Simulation summary

cubic metallic rhodium (Rh) (space group Fm-3m) (in shear on (110) along [001], other stresses relaxed) was studied in r2SCAN meta-GGA (remark: run without spin, though a magnetic state lies lower at the highest stress), where its stiffness of the softest long-wavelength acoustic wave (at 7% shear strain) equals 100.2 GPa and its stiffness of the softest long-wavelength acoustic wave (at 10.5% shear strain) equals 72.8 GPa.

a Si dangling bond (Si_2Ge≡Si•) near the interface between nitrided SiO₂ and Si₀.₇₅Ge₀.₂₅(110) strained to the Si lattice (0.6 Å into the Si0.75Ge0.25 from interface 1, total charge 0, reaction: Si• + H2 → Si-H + H) was studied in HISS + transition-state theory with a kT/h prefactor (remark: one path at one site in one model; the released atom ends up bonded, not free; an end point may not be fully relaxed; more than one step, with one saddle converged; the same calculation in HSE06 missed its lab check), where its log10 of the zero-point-corrected forward rate per second (at 125 °C) equals 1.8 and its log10 of the zero-point-corrected forward rate per second (at 400 °C) equals 6.6.

*CH₃C(O)CHC(CH₂)O + *O → *CH₂C(O)CHC(CH₂)O + *OH on Ru(10-11) was studied in RPBE//rev-vdW-DF2, where its activation barrier from the separately adsorbed reactants equals 1.28 eV.

the gas-phase DEA channel Si₂H₅(NiPr₂) + e⁻ → SiH₂(NiPr₂)⁻ + SiH₃ (parent molecule: (diisopropylamino)disilane) was studied in B2GP-PLYP-D3(BJ)//ωB97X-D3(BJ) (remark: not checked against measurements), where its thermochemical threshold energy at 0 K equals 2.11 eV.

Within PBEsol + transition-state theory with r2SCAN vibrations, a surface Si vacancy on Si/Ti-terminated TiSi(010) (FeB structure) (ideal cut) (remark: the same calculation in r2SCAN missed its lab check on pure metals' adatoms; this ideal face wouldn't be stable in equilibrium) is found to have a log10 of the defect's own diffusion coefficient in cm²/s at 300 °C (across [001]) of -11.4, a log10 of the surface mass-transport diffusivity δD in cm³/s at 100 °C (across [001], stoichiometric crystal) of -42.9, a log10 of the surface mass-transport diffusivity δD in cm³/s at 300 °C (across [001], stoichiometric crystal) of -31.1 and a log10 of the surface mass-transport diffusivity δD in cm³/s at 400 °C (across [001], stoichiometric crystal) of -27.8.

Within r2SCAN meta-GGA, InGaZnO₄ in the R3m structure with 25% Y occupancy of the Zn positions (dopant density 3.1×10²¹ cm⁻³) (crystal with Ga and Zn in separate layers, periodic array of neutral dopants, at the undoped r2SCAN lattice, no spin-orbit coupling) (remark: not checked against measurements) is found to have a Fermi level above the conduction band edge of 1.926 eV.

A surface Ir atom (bonded to 9 Ir, and to C of the adsorbate; 0.2 Å above the adsorbate-free surface's top heavy atom; one of 2 alike) beside the adsorbed product of the step ZnEt* → Zn* + Et* (earlier: ZnEt2 dissociates at its bond to Et) on pristine Ir(111) (coverage 0.98 per nm²) was studied in PBEsol ΔSCF on r2SCAN+rVV10 geometries (remark: its lab check passed, but had no case like this; the product may have lower forms), where its core-level Ir 4f7/2 binding energy (from the Fermi level, calibrated to one measured line) equals 60.49 eV and its core-level Ir 4f7/2 binding-energy shift (relative to the substrate's own line) equals -0.32 eV.

Interstitial Ru in tetragonal stannous oxide was studied in DD-RSH-CAM, where its distance from the Ru atom to its nearest neighbour, O (charge +2) equals 2.16 Å, its distance from the Ru atom to its nearest neighbour, O (charge +1) equals 2.17 Å and its distance from the Ru atom to its nearest neighbour, O (charge 0) equals 2.27 Å.

Within PBE0-D3(BJ)//ωB97X-D3(BJ), an intermediate formed when In(CH₃)₃ undergoes gas-phase ligand exchange with AlH(CH₃)₂ to yield InH(CH₃)₂ and Al(CH₃)₃ (singlet, with both the old and the new bonds) (remark: not checked against measurements) is found to have an enthalpy at 298 K relative to the separated reactants of -108.7 kJ/mol.

Within LAK + Landauer transport, silicon at a Σ3 (110) twist grain boundary in body-centered cubic molybdenum (substituting for Mo, 1.19 solute atoms per nm²) (remark: the same calculation in r2SCAN missed its lab check on pure metals' clean boundaries; may not be converged) is found to have a specific resistance added to the clean boundary's of 0.138 fΩ m², a specific resistance of 0.930 fΩ m², a mean electron reflection probability of 50.8 % and a Landauer conductance per area of 0.5467 ×10¹⁵ S/m².

Within B2GP-PLYP-D3(BJ)//ωB97X-D3(BJ), the gas-phase ion-pair formation e⁻ + ZnEt(NH2) → Zn(NH2)⁻ + C2H5⁺ + e⁻ (remark: not checked against measurements) is found to have a thermochemical threshold energy at 0 K of 9.84 eV.

The reaction Si-H* + aniline → Si-NHPh* + H2 on (0001) face of beta-Si₃N₄ carrying 6.0 silicon-hydrogen bonds and 6.0 NH groups per square nanometre (1.50 nm² cell) was studied in r2SCAN+rVV10, where its H-H distance at the transition state (a bond that the reaction forms) equals 1.02 Å, its N-Si distance at the transition state (a bond that the reaction forms) equals 1.96 Å, its Si-H distance at the transition state (a bond that the reaction breaks) equals 1.79 Å, its N-H distance at the transition state (a bond that the reaction breaks) equals 1.26 Å, its lower bound on the transition state's imaginary frequency equals 1287 cm-1 and its zero-point correction to the transition-state energy (relative to the separated reactants) equals -0.10 eV.

Within r2SCAN meta-GGA, an In atom (bonded to 6 O; 3.96 Å from the defect) at an O vacancy holding one H (charge +1; as H on metal; the missing O was bonded to 1 In and 2 Ga; nearest metals Ga at 1.7 Å, Ga at 1.9 Å, In at 2.2 Å, Ga at 3.4 Å and In at 3.4 Å) in amorphous In-Ga-Zn-O (In:Ga:Zn = 1:4:1) (remark: not checked against measurements; a learned potential made the glass; without the cell's charged background, about 0.2 eV higher per unit of positive charge; with the core hole its sign may differ) is found to have an initial-state In 1s binding-energy shift (relative to its element's mean in the defect-free film) of -0.35 eV and an initial-state In 1s binding-energy shift (relative to the same atom without the defect) of 0.08 eV.

Within RPBE ΔSCF on r2SCAN+rVV10 geometries, a surface Ti atom (bonded to 5 N, and to F of the adsorbate; 0.1 Å above the adsorbate-free surface's top heavy atom; one of 2 alike) beside reacted F2 (split into 2 × F (on Ti)) on bare TiN(100) (coverage 0.86 per nm²) (remark: its lab check passed, but had no case like this; other products may be lower) is found to have a core-level Ti 2p3/2 binding-energy shift (relative to the substrate's own line) of 0.80 eV.

interstitial O in amorphous In-Zn-O with an In/Zn atomic ratio of 1/1 (at a site where it rests at charge 0 as a peroxide ion, with O bonded to Zn at 2.16 Å, In at 2.18 Å, In at 2.30 Å, and O bonded to Zn at 2.16 Å, In at 2.16 Å, In at 2.39 Å) was studied in HISS (remark: a learned potential made the glass; not checked against measurements, and a related check on crystals missed; a single hole may be bound too weakly; one site in one model; a lower form of another sort isn't counted), where its effective correlation energy U equals -1.26 eV.

An O atom (bonded to 4 Hf at 2.08 to 2.25 Å; 2.2 Å into the amorphous HfO2 from the SiO2/HfO2 interface nearest the channel's lower face) in a stack of HfO2/nitrided SiO2 on Si(001) was studied in HSE06 hybrid DFT (remark: one small model of the interface), where its intrinsic-atomic-orbital (IAO) charge of O (ground state) equals -0.76 e.